{"formula": "TiSnSe4", "sg": "P-3m1", "case": "Nb_Ti center, under +1% of biaxial strain in the (0001) plane, 1 in 4", "xc": "PBE+D3(BJ)", "ΔE_sub [eV]": 1.00}
{"formula": "4H-SiC", "case": "Al_Si center (site 1 of 2), 1 in 16", "xc": "PET-OMAD-S (machine-learned potential)", "ΔE_sub [eV]": 1.52}
{"formula": "In3GaTeSe3", "sg": "P3m1", "case": "Sb substituting for Se (site 1 of 3), 1 in 12", "xc": "r²SCAN+D3(BJ)", "remark": "doubtful", "ΔE_sub [eV]": 1.44}
{"formula": "Ca2BiNbO6", "sg": "Amm2", "case": "Sr_Ca center, 1 in 8", "xc": "r²SCAN+rVV10", "remark": "doubtful: it includes the strain energy of another functional's geometry", "ΔE_sub [eV]": -0.06}
{"formula": "ordered inverse spinel Zn2TiO4", "case": "Bi_Ti center, 1 in 4", "xc": "DFT-r2SCAN", "ΔE_sub [eV]": 8.00}
{"formula": "TiNb3Al2C2", "sg": "P3m1", "case": "B_C center (next to 6 Nb), 1 in 8", "xc": "PET-OMAD-S (machine-learned potential)", "ΔE_sub [eV]": 0.42}
{"formula": "NaSrAs", "sg": "P-62m", "case": "Te substituting for As (next to 6 Na and 3 Sr), 1 in 9", "xc": "DFT-PBEsol", "ΔE_sub [eV]": 0.25}
{"formula": "corundum-type Ga2O3", "case": "In_Ga center, 1 in 16", "xc": "AM05", "remark": "doubtful: it includes the strain energy of another functional's geometry", "ΔE_sub [eV]": 1.19}